When the etch step (*Si)SiH3 + *Si-H → *Si-*Si + SiH4(g), where the two that stay were already bonded before the step (SiH4 leaving, with a neighbour's H; once the site has reacted with 2 H2) on Si(100) 2×1 with both atoms of every dimer bearing one H (1.18 nm² slab cell) is calculated with HSE06-D3(BJ)//r2SCAN+rVV10 (remark: not checked against measurements; the atom is taken from another neighbour than the equation's), the energy change of the step to separated products, at the best site found is 1.81 eV. We ran r2SCAN+rVV10 on the reaction Te-O + H2O → Te-OH + H-O of one molecule with one Te-O bond in vitreous TeO₂ (single reaction site picked for a low TS: breaking bond 2.13 Å, first shell of attacked Te 4 O, first shell of leaving O 2 Te, angle at leaving atom 112°) (remark: this method missed its lab check on reaction energies; a learned potential made the glass) and found that its ΔEr with respect to the isolated gas molecule and the empty glass host (exothermic if < 0) is -0.56 eV. When the reaction RhCl3* → RhCl2* + Cl* on Rh(111) precovered with 9.9 O per nm² (1.01 nm² cell) is calculated with rev-vdW-DF2 (remark: this method puts whole depositions too far uphill; the layer rearranges into a higher form than its reference, and a lower one may exist; the search may have missed a lower arrangement of the layer), the energy change of the surface reaction, each species adsorbed on its own is 0.36 eV. When HCOOH* → CHOH* + O* on acac-precovered Mo(321) (1.8 acac/nm²) (1.67 nm² cell, acac: acetylacetonate) is calculated with rev-vdW-DF2 (remark: not checked against measurements; the layer has a lower arrangement that the search missed), the energy change of the surface reaction, each species adsorbed on its own is -1.13 eV. We ran r2SCAN+rVV10//rev-vdW-DF2 on the surface reaction CHCC* → CH* + C2* on the N termination of ε-phase TaN(101̄1) (remark: not checked against measurements) and found that its energy change of the surface reaction, each species adsorbed on its own is -0.88 eV. When Al(iPr-amd)Cl₂* → AlCl₂* + iPr-amd* over Al-terminated Ni₂Al₃(101̄1) (iPr-amd: N,N'-diisopropylacetamidinate) is calculated with rev-vdW-DF2 (remark: this method puts whole depositions too far uphill), the energy change of the surface reaction, each species adsorbed on its own is -0.47 eV. When the reaction of Al(CH₃CH(CH₂)CH₃)2* with ZrCl₄* to Al(CH₃CH(CH₂)CH₃)2Cl* + ZrCl₃* on the Al-terminated (110) face of D023 ZrAl₃ is calculated with r2SCAN+rVV10//rev-vdW-DF2 (remark: this method puts whole depositions too far uphill), the energy change of the surface reaction, each species adsorbed on its own is 0.64 eV. When Cl transfer to the surface (SiHCl₃* → SiHCl₂* + Cl*) on the Si-terminated (112) slab of tetragonal MoSi₂ with a preadsorbed Br layer of 6.5 atoms nm⁻² (slab cell with a surface area of 1.24 nm²) is calculated with r2SCAN+rVV10//rev-vdW-DF2 (remark: not checked against measurements; the surface itself rearranges; the layer rearranges into a lower form than its reference; the layer rearranges into a higher form than its reference, and a lower one may exist; the layer has a lower arrangement that the search missed), the energy change of the surface reaction, each species adsorbed on its own is -0.01 eV. When *CH₃OH → *CH₂OH + *H on PF₃*-precovered Ir(111), 2.9 PF₃* nm⁻² (slab cell with a surface area of 1.03 nm²) is calculated with rev-vdW-DF2 (remark: not checked against measurements), the energy change of the surface reaction, each species adsorbed on its own is -0.19 eV. When the reaction O-H* + O-ZrBr3* → (O)2ZrBr2* + HBr (later ligand exchange; following O-H* + ZrBr4 → O-ZrBr3* + HBr; the grafted Zr is bonded to two O and one OH of the surface) on hydroxylated m-ZrO₂(1̄11), OH_br density = 4.5 nm⁻² (br = bridging) (in-plane supercell area 1.33 nm²) is calculated with RPBE//r2SCAN+rVV10 (remark: not checked against measurements; may be largely strain; the initial surface has a lower form), the reaction energy ΔEr to the isolated products is 0.84 eV and the reaction energy ΔE before by-product desorption, products adsorbed is 0.87 eV. When the etch step *Ru + *Br → RuBr(g) (the Ru is an adatom, and takes Br from the terrace) on Ru(101̄0) with 1.1 Br/nm² on the terrace (0.92 nm² slab cell) is calculated with r2SCAN+rVV10 (remark: not checked against measurements; another form of the site takes a further ligand with no barrier; its electronic state is in doubt; r2SCAN+rVV10's magnetism here may be an artefact), the E_rxn to the adsorbed product state is -0.13 eV. We ran rev-vdW-DF2 on surface decomposition of CHCHCH* to CHCHC* + H* on the Al termination of NiAl(100) (remark: not checked against measurements) and found that its energy change of the surface reaction, each species adsorbed on its own is 1.02 eV. When the reaction Ti(CH3CH(CH3)O)4* → Ti(CH3CH(CH2)O)(CH3CH(CH3)O)3* + H* on Si/Ti-terminated C54-TiSi2(131) (axes a < b < c) is calculated with rev-vdW-DF2 (remark: this method puts whole depositions too far uphill), the energy change of the surface reaction, each species adsorbed on its own is 0.16 eV. We ran optB88-vdW//rev-vdW-DF2 on the reaction Ti(CH2)(CH3)* → Ti(CH3)* + CH2* on Si/Ti-terminated Ti5Si3(0001) (remark: this method puts whole depositions too far uphill; the program warned about an electronic state) and found that its energy change of the surface reaction, each species adsorbed on its own is -0.27 eV. When the reaction HfH(cyclo[CCHCHCHCH])Cp(NH)Cl* → HfH(cyclo[CCHCHCHCH])CpCl* + NH* on Hf/N-terminated HfN(100) is calculated with rev-vdW-DF2 (remark: this method puts whole depositions too far uphill), the energy change of the surface reaction, each species adsorbed on its own is 1.38 eV. We ran RPBE//r2SCAN+rVV10 on the etch step *TaO + *F → TaOF(g) (the Ta is an adatom, and takes F from the terrace) on Ta(110) with 0.8 F/nm² on the terrace (1.23 nm² slab cell) (remark: not checked against measurements; its electronic state is in doubt) and found that its overall reaction energy to the desorbed products is 3.77 eV, its E_rxn to the adsorbed product state is -0.55 eV and its E_rxn to the adsorbed product (lowest-energy configuration found) is -0.93 eV.